* calcium gate electrode on amorphous hafnium silicate: r2SCAN (remark: a learned potential made the glass) electrode work function (WF) after interface cleavage 2.74 eV
* PtZr gate electrode on amorphous zirconia: r2SCAN (remark: a learned potential made the glass) electrode work function (WF) after interface cleavage 3.52 eV, unrelaxed work of separation 3.23 J/m2
* AlAu on amorphous ZrO2: r2SCAN (remark: a learned potential made the glass) electrode work function (WF) after interface cleavage 4.27 eV, unrelaxed work of separation 2.10 J/m2
* Sc₃W gate electrode on amorphous zirconia: r2SCAN (remark: a learned potential made the glass) electrode work function (WF) after interface cleavage 3.13 eV, unrelaxed work of separation 4.59 J/m2
* Fe₃In gate electrode on amorphous alumina: r2SCAN (remark: a learned potential made the glass) electrode work function (WF) after interface cleavage 4.29 eV, unrelaxed work of separation 0.606 J/m2
* ScSi₃ gate electrode on amorphous zirconia: r2SCAN (remark: a learned potential made the glass) electrode work function (WF) after interface cleavage 3.29 eV, unrelaxed work of separation 2.35 J/m2
* Sb3Ti on amorphous Al2O3: r2SCAN (remark: a learned potential made the glass) electrode work function (WF) after interface cleavage 4.36 eV, unrelaxed work of separation 0.456 J/m2
* AlAu gate electrode on amorphous hafnium oxide: r2SCAN (remark: a learned potential made the glass) electrode work function (WF) after interface cleavage 4.35 eV, unrelaxed work of separation 1.90 J/m2